First-principles data

We ran r²SCAN+rVV10 on polar orthorhombic HfO₂ (space group Pca2₁) (+3% biaxial strain in the (101) plane of the film) and found that its effective CN of Hf is 6.6, its average bond length of Hf is 2.144 angstrom, its effective CN of O is 3.4 and its average bond length of O is 2.145 angstrom.
We ran r²SCAN+rVV10 on perovskite-type SrTiO₃ in which hafnium replaces 1 of the titanium atoms in 4 formula units (pseudomorphic (001) layer, equibiaxial strain +2%, crystal symmetry P1) (remark: not checked against measurements; for one orientation of the dopants) and found that its effective coordination number (ECN) of hafnium is 6, its maximum Hf displacement from the ideal position is 0.07 angstrom, its average Ti bond length is 1.944 angstrom, its shortest Ti bond length is 1.862 angstrom, its effective coordination number (ECN) of titanium is 5.4 and its maximum Ti displacement from the ideal position is 0.20 angstrom.
When Hf₀.₅Zr₀.₅O₂ with the monoclinic P21/c crystal structure (epitaxially strained to the (001) plane of the polar phase at +2% biaxial strain, in its own lowest-energy orientation, single Hf₁₆Zr₁₆O₆₄ SQS) is calculated with r²SCAN+rVV10, the effective CN of Hf is 6.7, the average bond length of Hf is 2.126 angstrom, the effective CN of Zr is 6.7, the average bond length of Zr is 2.138 angstrom, the effective CN of O is 3.4 and the average bond length of O is 2.134 angstrom.
When the tetragonal P42/nmc phase of HfO₂ with 3.12% of the O sublattice left vacant without charge compensation (clamping: polar-phase (111) plane at -2% biaxial strain, orientation: lowest in energy for this phase, cell: Hf₃₂O₆₂) is calculated with r²SCAN+rVV10 (remark: the tetragonal cell is distorted, and is tetragonal only on average), the effective CN of Hf is 6.1, the average bond length of Hf is 2.120 angstrom, the effective CN of O is 3.2 and the average bond length of O is 2.123 angstrom.